DFT results

Formula & Symmetry & System & Theory & Theoretical energy band gap [eV] & expt. \\
\hline
CsCl-type sodium chloride & - & - & PBE0@PBE & 6.0 & NaCl (NaCl structure, Fm-3m): band gap = 8.5 eV (approximate value) \\
h-BN & P63/mmc & at 3 GPa & LDA (VWN) & 3.0 & BN (hexagonal, P63/mmc) at ambient pressure: band gap = 6.4 eV (approximate) \\